First-principles data

AgLaZnIn2 in I-4m2 was studied in OFR2, where its density of states within about 0.2 eV of the Fermi energy equals 0.416 states/eV per atom.
Ti₂Rh₂Co₃Ni in Fmmm, #69 was studied in r2SCAN+SOC, where its density of states within about 0.2 eV of the Fermi energy equals 0.900 states/eV per atom.
Within r2SCAN+rVV10, NbV3C4 in Pmm2 is found to have a density of states within about 0.2 eV of the Fermi energy of 0.614 states/eV per atom.
Pt3Rh in Pm-3m was studied in optB86b-vdW, where its density of states within about 0.2 eV of the Fermi energy equals 1.859 states/eV per atom.
gupeiite (Fe₃Si) was studied in r2SCAN+SOC, where its density of states within about 0.2 eV of the Fermi energy equals 0.743 states/eV per atom, its maximum site-projected spin moment equals 2.603 μB and its maximum absolute site-resolved orbital moment m_orb equals 0.052 μB. When it is measured, the ordered moment is 2.15 μB (Cu2MnAl type, for Fe, Fe II site).
Within HSE06, MnP-type NiSi (-1% axial strain in the [001] direction) is found to have a density of states within about 0.2 eV of the Fermi energy of 0.183 states/eV per atom.
Within HSE06, SnGe₄ in R3m, #160 (uniaxial [0001] strain of +1.6%, laterally clamped) is found to have a density of states within about 0.2 eV of the Fermi energy of 0.021 states/eV per atom, an energy relative to the unstrained structure of 2.790 meV/atom and an applied uniaxial stress (σ > 0 for tension) of 2.165 GPa.
TiGe in P2₁3, #198 (at the lattice parameters of CrGe) was studied in HSE06, where its density of states within about 0.2 eV of the Fermi energy equals 0.563 states/eV per atom.